Calculated properties

| compound | space group | system | theory | remark | result | expt. |
|---|---|---|---|---|---|---|
| yttrium scandium nitride (YSc2N3) | Cmcm | - | MACE-MPA-0 (machine-learned potential) | - | bulk modulus B 187 GPa | - |
| Ti2SiGeO8 | Imm2 | - | rigid-ion Morse (force field) | - | bulk modulus B 253 GPa | - |
| Mo3Al intermetallic | Immm | +3% shear strain between [010] and [001] | r²SCAN | - | average nearest-neighbour interatomic distance 2.658 Å; shortest bond length from Al to its first coordination sphere 2.717 Å; longest center-to-vertex distance in the Al coordination polyhedron 3.177 Å | - |
| Na2TeO | P-6m2 | at 5 GPa | PBE | - | computed energy band gap 0.00 eV | - |
| 1T-NiTe2 | P-3m1 | - | PBE+D3(BJ) | - | mean density of states in a window of roughly ±0.2 eV centred on EF 0.533 states/eV per atom; average band velocity magnitude at EF 6.173 10⁵ m/s; direction-averaged ωp 5.471 eV; free-carrier plasma energy in the ab plane 5.551 eV; intraband plasma frequency ωp (E ∥ c) 5.307 eV; direction-averaged ρλ 12.22 10⁻¹⁶ Ω m² | - |
| ZrSiC2 | R3m | - | PBEsol | - | unit-cell parameter a 3.287 Å; lattice parameter c 16.89 Å; mass density 4.521 g/cm³; average nearest-neighbour interatomic distance 1.971 Å | - |
| SnSi3O8 | C2 | - | PBE | - | electron effective mass 0.80 m_e | - |
| indium gallium selenide (InGaSe3) | P63/mmc | on the lattice of InGaS3 | SevenNet-0 (machine-learned potential) | - | minimum optical phonon frequency ω_min at the Γ point (imaginary modes negative) -62.66 cm-1 | - |
| TaTiRu2 intermetallic | P4/mmm | - | PBEsol | - | atomic volume 14.8 Å³/atom | - |
| Ga2PAs | R-3m | - | PBEsol | - | atomic volume 17.6 Å³/atom | - |
| L12 Fe3Ge | - | - | LDA (VWN) | - | magnetic moment per atom 1.54 μ_B/atom | saturation moment per atom = 1.65 μB (cubic L1_2 (ε1), 0 K) |
| strontium nickel germanide (SrNi2Ge2) | I4/mmm | - | optB88-vdW | - | mean density of states in a window of roughly ±0.2 eV centred on EF 0.655 states/eV per atom | - |
| tantalum titanium oxide (TaTiO4) | Cmmm | -1.5% biaxial strain in the (100) plane | PBE | - | unit-cell parameter a 6.715 Å; unit-cell parameter b 6.712 Å; lattice parameter c 2.977 Å; mass density 7.247 g/cm³; average nearest-neighbour interatomic distance 2.002 Å; shortest bond length from Ta to its first coordination sphere 2.010 Å | - |
| PdNi3 intermetallic | C2/m | - | PBE | - | mean density of states in a window of roughly ±0.2 eV centred on EF 1.665 states/eV per atom; spin polarization around the Fermi energy -78.74 %; largest atomic spin magnetic moment 0.733 μB | - |
| NaCdP | P63mc | - | BLYP | - | Voigt–Reuss–Hill shear modulus 13.87 GPa; modulus of elasticity (Hill average) 35.25 GPa; C11 75.72 GPa; C12 29.27 GPa; C13 3.94 GPa; C33 33.80 GPa | - |
| copper manganese aluminum selenide (CuMn4AlSe8) | F-43m | - | PBE | - | magnetic moment per atom 1.13 μ_B/atom | - |
| zirconium tantalum titanium silicide (ZrTaTi2Si4) | Cmmm | +1% uniaxial strain along [100] | PBEsol | - | unit-cell parameter a 7.419 Å; unit-cell parameter b 8.922 Å; lattice parameter c 3.734 Å; mass density 6.453 g/cm³; average nearest-neighbour interatomic distance 2.623 Å; shortest bond length from Ti to its first coordination sphere 2.635 Å | - |
| V3Ga intermetallic | Cmmm | - | PBE | - | average band velocity magnitude at EF 2.724 10⁵ m/s; energy relative to the P63/mmc phase 10.24 meV per atom | - |
| aluminum indium antimonide (AlIn3Sb4) | Cm | - | r²SCAN | doubtful | formation enthalpy -0.23 eV atom⁻¹ | - |
| scandium indium nitride (Sc2InN3) | C2/m | +1.6% biaxial strain in the (001) plane | PBE | - | atomic volume 12.2 Å³/atom | - |
| PbAsO3 | Fm-3m | at 8 GPa | GLLB-SC | - | computed energy band gap 1.09 eV | - |
| gallium antimonide (GaSb) | - | two-dimensional (2D) nanosheet | PBEsol | - | mean density of states in a window of roughly ±0.2 eV centred on EF 0.408 states/eV per atom | - |
| K2TeCl3Br3 | R3m | - | PBEsol | - | minimum optical phonon frequency ω_min at the Γ point (imaginary modes negative) -42.96 cm-1 | - |
| cadmium iodide (CdI2) | R-3m | - | PBE+D3(BJ) | - | static εr 10.4 | CdI2 (phase not stated): static permittivity = 5.4 (along c, infrared reflectivity) |